Relaxed structures from a DFT study of Ga on As's site near the interface of Al2O3 on cation-terminated In0.5Ga0.5As(001)

They can include metastable forms and reference structures, such as a clean host or a free molecule. Learned potentials proposed many of the starting structures, and made any amorphous part.

A periodic cell (Al116As95Ga57H4In56O196, charge +1, net moment 1 μB), relaxed in HSE06:
524
Lattice="11.849 11.7451 0 -11.849 11.7451 0 0.4268 0.5867 31.418" pbc="T T T"
In -5.333 5.645 0.026
In -5.326 17.386 0.01
Ga -2.764 3.136 0.077
O -3.987 10.585 0.12
O 7.871 10.603 0.109
In -11.352 11.858 0.064
In 0.487 11.861 0.055
Ga -2.75 14.893 0.083
Ga 2.668 3.318 0.225
Ga 2.667 15.059 0.222
In -0.429 6.615 0.27
In -0.407 18.37 0.258
In 6.141 11.808 0.446
In -5.699 11.811 0.453
Ga -8.91 9.177 0.847
Ga 2.921 9.177 0.833
Ga -2.883 9.277 0.835
Ga 8.974 9.289 0.808
As 4.393 4.76 1.508
As 4.404 16.489 1.518
As -1.572 16.478 1.645
As -1.596 4.723 1.654
As 7.536 7.488 1.717
As -4.189 13.559 1.656
As 7.652 13.553 1.654
As -4.313 7.48 1.775
As 1.549 7.482 1.82
As -10.154 13.423 1.826
As 1.696 13.411 1.82
As 1.566 19.225 1.823
As -1.306 10.783 1.88
As 10.555 10.784 1.865
As -7.398 10.642 2.016
As 4.432 10.639 2.002
In -5.904 15.035 3.046
In 0.046 3.226 3.099
In 0.073 14.982 3.094
In 5.942 15.014 3.074
Ga 3.112 6.097 3.182
Ga -2.804 12.141 3.235
Ga 9.03 12.112 3.216
Ga 3.131 17.838 3.183
Ga -2.93 17.876 3.202
Ga -2.952 6.083 3.258
In -5.825 9 3.315
In 6.011 8.974 3.261
In 0.089 9.127 3.304
In 0.1 20.878 3.292
Ga -8.835 12.092 3.39
Ga 3.017 12.099 3.4
As 1.679 4.647 4.618
As 7.645 10.538 4.617
As -4.314 16.444 4.619
As 1.716 16.381 4.622
As -1.525 1.845 4.705
As -4.313 4.624 4.696
As -7.484 7.602 4.737
As -1.541 7.598 4.681
As 4.342 7.619 4.72
As -4.188 10.6 4.695
As -7.387 13.589 4.698
As -1.521 13.627 4.717
As 4.479 13.553 4.716
As -1.521 19.342 4.667
As -10.148 10.547 4.794
As 1.682 10.554 4.795
In 0.044 0.31 6.144
Ga 3.003 3.213 6.14
In 0.096 6.134 6.11
In 6.015 6.181 6.123
Ga 8.98 9.089 6.126
In -5.909 12.007 6.146
In 6.052 11.995 6.119
Ga -2.944 15.094 6.129
In 0.142 17.894 6.085
Ga -2.912 3.224 6.192
In -5.852 6.132 6.168
Ga -8.813 9.066 6.227
Ga -2.866 9.082 6.175
Ga 3.039 9.097 6.233
In 0.044 12.073 6.162
Ga 3.056 14.966 6.166
As 1.666 1.748 7.628
As -1.507 4.692 7.618
As 4.373 4.721 7.567
As -4.252 7.615 7.627
As 1.659 7.596 7.636
As 7.599 7.638 7.609
As -1.513 10.555 7.643
As 4.442 10.568 7.635
As 10.327 10.555 7.613
Ga -3.955 13.381 7.578
As 1.685 13.494 7.63
As 7.602 13.464 7.644
As 4.407 16.423 7.646
As -1.469 16.46 7.59
As -7.427 10.535 7.672
As 1.671 19.337 7.654
Ga -2.836 17.922 9.029
In 0.063 3.209 9.101
Ga -2.867 6.152 9.091
Ga 3.025 6.158 9.113
In -5.839 9.05 9.132
In 0.07 9.071 9.109
In 6.01 9.089 9.107
Ga -8.843 11.996 9.082
Ga 3.055 12.025 9.097
Ga 8.974 12.004 9.108
In 0.068 14.943 9.092
In 6.009 14.949 9.101
Ga 3.042 17.868 9.111
In 0.05 20.815 9.081
Ga -2.9 11.907 9.237
In -6.081 15.124 9.258
As -4.166 16.376 10.493
As -4.232 4.687 10.555
As 1.667 4.683 10.563
As -1.496 7.581 10.588
As 4.438 7.574 10.565
As -10.208 10.536 10.554
As 1.677 10.54 10.55
As 7.613 10.533 10.578
As -7.456 13.412 10.598
As -1.467 13.432 10.599
As 4.413 13.491 10.572
As 10.345 13.469 10.581
As 1.653 16.426 10.566
As -1.51 19.331 10.577
As 4.416 19.31 10.586
As -4.236 10.436 10.661
Ga -2.861 3.23 12.023
Ga 3.017 3.225 12.027
In 6.055 6.111 12.04
Ga 3.019 9.036 11.987
Ga 8.961 9.038 12.032
In 6.048 12.049 12.026
Ga -2.823 14.918 12.036
Ga 3.032 14.968 12.011
Ga 3.002 20.779 11.983
In 0.102 6.137 12.092
Ga -2.867 8.978 12.104
In -5.773 12.007 12.064
In 0.123 11.976 12.1
In 11.924 11.994 12.071
In 0.095 17.886 12.079
In 6.049 17.879 12.081
As -7.458 10.5 13.375
As 4.408 10.508 13.365
As 1.648 1.796 13.494
As 4.432 4.646 13.483
As -1.516 10.477 13.517
As 10.313 10.484 13.501
As -4.217 13.539 13.509
As 7.626 13.55 13.493
As 1.671 13.552 13.506
As -1.483 16.386 13.54
As 4.417 16.4 13.494
As -1.482 4.644 13.55
As -4.2 7.543 13.62
As 1.675 7.636 13.556
As -4.191 19.296 13.554
As 1.661 19.382 13.556
Ga -8.773 12.01 14.78
Ga 3.092 12.009 14.783
Ga 3.066 6.117 14.946
In -5.859 9.13 14.901
In 5.996 9.118 14.876
Ga -2.847 12.021 14.916
Ga 8.986 12.032 14.901
Ga 3.056 17.863 14.949
In -5.87 14.937 15.015
In 5.977 14.942 15.006
In 0.086 3.222 15.102
Ga -2.819 6.044 15.103
In -0.022 8.992 15.077
In 0.09 14.963 15.098
Ga -2.821 17.798 15.077
In -0.038 20.743 15.062
As -10.257 10.705 16.228
As 1.606 10.705 16.233
As -4.398 10.759 16.317
As 7.447 10.751 16.302
As -7.327 13.218 16.343
As 4.528 13.224 16.346
As 4.514 7.564 16.381
As 4.503 19.311 16.388
As 1.772 4.7 16.491
As -1.47 13.343 16.496
As 10.373 13.34 16.489
As -4.204 16.285 16.534
As 7.64 16.276 16.545
As 1.762 16.448 16.496
As -1.445 7.438 16.689
As -1.453 19.185 16.676
Ga 2.913 9.053 17.42
Ga 2.903 20.801 17.419
Ga -3.082 9.108 17.505
Ga 8.763 9.11 17.498
Ga -8.763 14.654 17.644
Ga 3.082 14.656 17.644
In -5.429 6.448 17.805
In -5.425 18.192 17.806
In 0.419 0.51 18.021
In 0.425 12.251 18.026
Ga -2.972 14.563 18.016
Ga 8.873 14.56 18.014
O 1.543 8.002 18.163
O 1.534 19.751 18.163
In 0.507 6.194 18.309
In -5.747 12.137 18.299
In 6.099 12.136 18.295
In 0.505 17.94 18.315
O -4.461 8.161 18.394
O 7.389 8.162 18.393
O 1.632 2.13 18.591
O 1.63 13.876 18.593
O -3.991 13.239 18.936
O 7.858 13.231 18.931
H -2.199 3.703 19.027
O -7.497 15.083 18.953
O 4.348 15.084 18.953
H -2.206 15.463 19.027
O -9.005 10.02 19.093
O 2.85 10.015 19.095
O -3.075 10.159 19.121
O 8.774 10.16 19.115
O 3.397 6.025 19.52
O 3.39 17.77 19.52
Al 1.384 8.985 19.599
O -7.483 12.452 19.603
O 4.362 12.452 19.602
Al 1.38 20.735 19.599
O -6.09 10.264 19.673
O 5.762 10.268 19.671
O 0.749 4.631 19.761
Al 4.6 4.84 19.8
Al -4.603 9.299 19.761
Al 7.248 9.3 19.76
O -0.308 9.35 19.85
O 0.746 16.377 19.769
Al 4.596 16.587 19.8
O -5.76 17.578 19.79
O 6.083 17.582 19.79
O -0.313 21.096 19.849
O -0.183 11.777 19.941
O 11.668 11.776 19.937
Al 1.182 2.966 20.078
Al -1.631 10.643 20.133
Al 10.216 10.644 20.129
Al -7.78 10.794 20.149
Al 1.181 14.712 20.081
Al 4.071 10.795 20.15
O -0.027 6.966 20.465
O -0.032 18.71 20.466
Al -7.44 13.998 20.586
Al 4.408 13.998 20.584
O -0.349 2.507 20.823
Al -3.805 13.226 20.759
Al 8.044 13.225 20.754
O -0.352 14.253 20.824
O -5.541 13.959 20.906
O 6.308 13.958 20.898
Al 3.131 6.816 21.003
O 2.302 8.323 20.954
Al 3.128 18.562 21.003
O 2.3 20.071 20.952
O 2.633 2.94 21.092
O -2.246 12.237 21.119
O 9.605 12.238 21.113
O 2.632 14.685 21.095
Al 0.492 5.521 21.246
O -4.624 8.212 21.194
O 7.225 8.213 21.193
Al -0.804 8.345 21.339
Al 0.488 17.268 21.252
Al -0.809 20.092 21.338
Al -5.62 6.715 21.359
Al 6.232 6.715 21.359
O -2.225 9.533 21.405
O -7.063 15.772 21.383
O 4.787 15.772 21.381
O -2.23 21.282 21.402
O -3.246 14.847 21.501
O 8.604 14.846 21.495
Al -0.395 12.595 21.63
Al 11.457 12.594 21.625
O -8.625 10.628 21.797
O 3.225 10.628 21.798
Al -1.518 3.289 21.943
O -4.469 11.939 21.93
O 7.382 11.939 21.927
Al -1.519 15.035 21.945
Al -5.103 15.438 21.915
Al 6.745 15.436 21.907
O 2.154 5.665 21.991
O 4.587 6.932 21.985
O 2.152 17.414 21.996
O 4.584 18.679 21.984
O -0.852 4.913 22.23
O -7.506 12.945 22.175
O 4.344 12.944 22.173
O -0.858 16.66 22.236
O 6.971 17.186 22.348
Al 3.102 4.089 22.439
O -10.567 12.677 22.384
O 1.281 12.675 22.385
Al 3.101 15.835 22.44
O -4.884 17.188 22.356
O -1.916 7.392 22.468
Al -3.318 8.552 22.491
O 0.376 9.049 22.526
Al 2.193 9.256 22.468
O -1.919 19.141 22.466
Al -3.32 20.301 22.491
O 0.374 20.795 22.523
Al 2.19 21.003 22.468
Al -5.827 12.843 22.618
Al 6.023 12.842 22.615
Al -2.833 11.497 22.808
Al 9.019 11.498 22.803
Al -8.944 12.115 22.817
Al 2.906 12.115 22.817
O -0.948 11.438 23.016
O 10.903 11.44 23.011
O -0.805 2.327 23.253
O -0.806 14.067 23.25
O -5.286 14.444 23.362
O 6.566 14.444 23.354
Al -1.526 6.033 23.488
Al -1.538 17.784 23.491
O 1.643 3.752 23.61
O 2.92 8.104 23.628
O 1.637 15.498 23.608
O 2.916 19.852 23.628
O 4.191 4.764 23.697
O -3.265 9.961 23.658
O 8.587 9.966 23.658
O 4.188 16.511 23.694
Al 1.071 2.067 23.785
Al 3.845 6.568 23.802
O -4.216 7.687 23.829
O 7.635 7.696 23.83
Al -0.007 10.225 23.81
Al 1.071 13.811 23.786
Al 3.834 18.313 23.798
Al -0.008 21.972 23.807
Al -4.514 5.982 24.029
O -2.97 12.908 23.957
O 8.884 12.909 23.952
Al -4.541 17.741 24.043
O 1.826 10.333 24.059
O 1.824 22.079 24.059
O -2.854 5.176 24.237
O -2.867 16.934 24.244
O -0.059 6.363 24.44
O -5.64 12.213 24.384
O 6.213 12.215 24.381
O -9.02 13.033 24.358
O 2.83 13.039 24.355
O -0.065 18.112 24.438
Al -4.475 13.523 24.601
Al 7.379 13.525 24.592
Al 1.222 5.113 24.727
O 5.313 6.819 24.737
Al 1.213 16.86 24.723
O 5.294 18.558 24.747
Al -1.505 13.436 24.908
Al 10.344 13.44 24.909
Al -3.644 8.944 25.089
Al 2.434 8.982 25.087
Al 8.207 8.95 25.089
Al 2.431 20.727 25.089
O 0.273 1.469 25.234
O -0.791 9.563 25.235
O 0.272 13.213 25.234
Al -6.782 16.414 25.243
Al 5.069 16.443 25.243
O -5.021 16.539 25.244
O 6.834 16.548 25.24
O 2.658 17.691 25.247
O -0.792 21.311 25.232
O 2.666 5.946 25.252
O -5.465 9.554 25.396
O 6.386 9.56 25.399
O -2.344 7.571 25.546
O -2.344 19.321 25.548
Al -3.282 4.152 25.717
Al -0.414 7.776 25.699
Al -3.285 15.897 25.713
Al -0.417 19.524 25.699
O -1.58 3.371 25.795
O -1.583 15.115 25.786
Al -6.427 8.168 25.893
Al 5.428 8.172 25.893
Al -5.736 11.236 25.863
Al 6.116 11.243 25.862
Al -8.125 13.223 25.882
Al 3.725 13.237 25.878
O -7.201 14.79 25.967
O 4.644 14.809 25.964
O -3.982 14.273 26.061
O 7.869 14.274 26.051
O 1.279 8.319 26.204
O 3.758 8.772 26.206
O 1.275 20.068 26.208
O 3.755 20.516 26.211
O 1.065 4.32 26.312
O -2.067 12.256 26.285
O 9.783 12.261 26.285
O 1.058 16.067 26.308
O -7.237 11.829 26.546
O 4.617 11.843 26.543
O -3.224 9.708 26.682
O 8.627 9.712 26.682
Al -1.531 10.515 26.691
Al 10.318 10.519 26.688
Al 0.77 1.065 26.837
Al 0.769 12.811 26.838
O 4.559 5.373 26.906
O 4.552 17.132 26.911
Al 2.648 5.121 27.018
Al 2.643 16.867 27.011
O -0.685 18.326 27.048
Al -2.448 18.41 27.05
Al -0.396 3.679 27.093
O -0.683 6.583 27.052
Al -2.445 6.666 27.051
O -5.258 7.49 27.09
O 6.6 7.484 27.081
O 0.276 11.193 27.059
O -9.425 13.248 27.121
O 2.423 13.252 27.117
Al -0.402 15.425 27.088
O 0.278 22.938 27.056
O -4.87 12.065 27.214
O 6.983 12.068 27.217
O -3.109 5.064 27.254
O -3.104 16.803 27.254
Al -3.359 13.04 27.372
Al 8.49 13.052 27.374
Al 2.629 8.11 27.585
Al 2.63 19.856 27.59
Al -6.972 15.427 27.732
Al 4.872 15.438 27.729
O -0.265 2.083 27.877
O -0.267 13.831 27.873
O 1.948 6.469 27.981
Al -4.189 8.851 28.023
Al 7.663 8.852 28.023
O 1.949 18.215 27.977
Al 5.624 6.345 28.12
Al 5.615 18.1 28.132
O 3.128 3.827 28.208
O -0.999 9.471 28.209
O 3.121 15.576 28.205
O -0.995 21.214 28.2
Al 5.438 12.151 28.346
Al 0.289 6.221 28.445
O 4.193 7.579 28.392
O -5.752 9.726 28.45
O 6.101 9.713 28.448
Al -6.411 12.136 28.35
Al 0.289 17.965 28.438
O 4.19 19.331 28.408
O -2.96 7.48 28.461
O -6.915 13.861 28.473
O 4.932 13.872 28.469
O -3.035 14.431 28.532
O 8.774 14.44 28.531
O -5.562 16.374 28.471
O 6.275 16.388 28.478
O -2.959 19.225 28.461
Al 0.391 10.433 28.611
Al 0.397 22.169 28.603
O -0.074 4.511 28.686
O 1.988 9.547 28.673
Al 3.103 13.724 28.748
Al -3.821 15.979 28.715
Al 8.014 15.992 28.719
O -0.076 16.256 28.683
O 1.991 21.288 28.682
O -2.598 12.077 28.836
O 9.261 12.087 28.835
Al -8.744 13.718 28.752
O -8.112 11.921 29.14
O 3.739 11.926 29.135
Al 10.617 13.139 29.234
Al -1.261 13.163 29.225
Al -1.834 8.49 29.449
Al -6.627 8.584 29.425
Al 5.218 8.575 29.418
Al -1.828 20.236 29.443
O -3.381 9.52 29.503
O 8.478 9.527 29.499
O 6.189 7.115 29.749
O -0.381 7.203 29.678
Al 3.053 10.494 29.741
O -0.074 11.785 29.719
O -0.376 18.949 29.67
O -0.056 23.516 29.72
O -5.655 7.128 29.76
Al -8.796 10.492 29.754
Al -3.773 11.169 29.771
Al 8.078 11.178 29.762
O -5.32 12.052 29.835
O 6.527 12.051 29.828
O 1.742 2.142 29.918
O 1.743 13.891 29.915
Al 0.65 3.542 30.015
Al 0.652 15.289 30.01
O -3.533 4.767 30.444
O -3.529 16.503 30.439
O -0.95 2.685 30.558
O -7.643 9.4 30.579
O 4.197 9.393 30.568
O -0.949 14.438 30.561
H -7.697 15.004 30.689
H 4.155 15.008 30.685
O 1.494 4.648 31.074
O 1.497 16.396 31.069
O -1.401 8.799 31.183
O -9.675 10.795 31.245
O 2.159 10.793 31.226
O -1.382 20.552 31.171
